Calculated properties

r2SCAN+rVV10 with HSE06 band edges run on YSi2 (103) [I41/amd]/MnTe (10-12) [P63/mmc] contact (remark: this method failed a lab check: a barrier's change between two metals on one substrate) finished: electron barrier = 0.905 eV, hole barrier = 0.160 eV
r2SCAN+rVV10 with HSE06 band edges run on I4/mmm TiGa3(001) on P-43m Cu3NbS4(110), fit 3 (remark: this method failed a lab check: a barrier's change between two metals on one substrate) finished: electron barrier = 1.01 eV, hole barrier = 1.57 eV
r2SCAN with HSE06 band edges run on Rh2Ge/Ge (001) finished: electron barrier = 0.669 eV, hole barrier = -0.0163 eV
r2SCAN with HSE06 band edges run on Er/ZnS (001) (remark: this method failed a lab check: a barrier's change between two contacts on one III–V crystal; this method failed a lab check: a barrier's change between two nitrides or other such compounds on Si or Ge; 4f levels left out) finished: electron barrier = 1.39 eV, hole barrier = 1.97 eV
r2SCAN+rVV10 with HSE06 band edges run on CuAu (101) bonded to SrF2 (111) (fluorite type) finished: electron barrier = 4.06 eV
r2SCAN with HSE06 band edges run on Ni2Si/Ge (111) finished: electron barrier = 0.543 eV, hole barrier = 0.110 eV
r2SCAN+rVV10 with HSE06 band edges run on Rh(001) on CaTiO3(001) (orthorhombic perovskite structure) finished: electron barrier = 0.589 eV
r2SCAN+rVV10 with HSE06 band edges run on P63/mmc Co(0001) on Fd-3m C(111) (remark: this method failed a lab check: a barrier's change between two metals on one substrate) finished: electron barrier = 4.51 eV, hole barrier = 0.794 eV
r2SCAN+rVV10 with HSE06 band edges run on C (0001) [P63/mmc]/Ba4Sb2O (001) [I4/mmm] contact (remark: this method failed a lab check: a barrier's change between two metals on one substrate) finished: electron barrier = 1.15 eV, hole barrier = -0.195 eV
r2SCAN+rVV10 with HSE06 band edges run on R-3m Y2C(0001) on P63/mmc MoS2(0001) (remark: this method failed a lab check: a barrier's change between two metals on one substrate) finished: electron barrier = 0.631 eV, hole barrier = 0.815 eV
r2SCAN+rVV10 with HSE06 band edges run on Fm-3m Cu(111) on P-3m1 BaMg2As2(0001), fit 2 (remark: this method failed a lab check: a barrier's change between two metals on one substrate) finished: electron barrier = 0.210 eV, hole barrier = 1.36 eV
r2SCAN+rVV10 with HSE06 band edges run on Fe3Al (100) [Fm-3m]/Co3O4 (100) [Fd-3m] contact, coincidence cell 2 (remark: this method failed a lab check: a barrier's change between two metals on one substrate) finished: electron barrier = 1.42 eV, hole barrier = 1.78 eV
r2SCAN with HSE06 band edges run on Ti/Si (001) finished: electron barrier = 0.324 eV, hole barrier = 0.795 eV; vs experimental value: Ti on Si: Schottky barrier for electrons = 0.5 eV ((111) face, n-type), Schottky barrier for holes = 0.61 eV (300 K, p-type, approximate)
r2SCAN with HSE06 band edges run on CoAl/BP (001) (remark: this method failed a lab check: a barrier's change between two contacts on one III–V crystal; this method failed a lab check: a barrier's change between two nitrides or other such compounds on Si or Ge) finished: electron barrier = 0.866 eV, hole barrier = 1.08 eV
r2SCAN+rVV10 with HSE06 band edges run on Fm-3m Al(110) on Ia-3 Mg3P2(110) (remark: this method failed a lab check: a barrier's change between two metals on one substrate) finished: electron barrier = 0.411 eV, hole barrier = 1.82 eV
r2SCAN with HSE06 band edges run on Yb on InAlAs2(001) (remark: this method failed a lab check: a barrier's change between two contacts on one III–V crystal; this method failed a lab check: a barrier's change between two nitrides or other such compounds on Si or Ge) finished: electron barrier = 0.256 eV, hole barrier = 1.10 eV
r2SCAN+rVV10 with HSE06 band edges run on CuAl (11-2) [C2/m]/HfO2 (110) [Fm-3m] contact (remark: this method failed a lab check: a barrier's change between two metals on one substrate) finished: electron barrier = 0.971 eV, hole barrier = 4.46 eV
r2SCAN+rVV10 with HSE06 band edges run on Au (100) [Fm-3m]/ZnSb (010) [Pbca] contact, coincidence cell 2 (remark: this method failed a lab check: a barrier's change between two metals on one substrate) finished: electron barrier = 0.649 eV
r2SCAN+rVV10 with HSE06 band edges run on Au (111) bonded to YAlO3 (001) (orthorhombic perovskite type) finished: electron barrier = 4.22 eV
r2SCAN with HSE06 band edges run on TiSi/SiGe (001) (remark: this method failed a lab check: a barrier's change between two nitrides or other such compounds on Si or Ge) finished: electron barrier = 0.667 eV, hole barrier = 0.367 eV
r2SCAN+rVV10 with HSE06 band edges run on Zr (0001) [P63/mmc]/WS2 (0001) [P63/mmc] contact, coincidence cell 2 (remark: this method failed a lab check: a barrier's change between two metals on one substrate) finished: electron barrier = 0.599 eV, hole barrier = 0.905 eV
r2SCAN+rVV10 with HSE06 band edges run on Ir (111) bonded to TiO2-terminated SrTiO3 (001) (cubic perovskite type) finished: electron barrier = 0.516 eV
r2SCAN+rVV10 with HSE06 band edges run on RuB2 (110) [Pmmn]/LaInO3 (100) [Pnma] contact (remark: this method failed a lab check: a barrier's change between two metals on one substrate) finished: electron barrier = 0.994 eV, hole barrier = 3.36 eV
r2SCAN+rVV10 with HSE06 band edges run on 1L ZrSe2 contacted by Td-WTe2 (remark: this method failed a lab check: a barrier's change between two contacts, against spectra) finished: electron barrier = 0.223 eV, hole barrier = 0.819 eV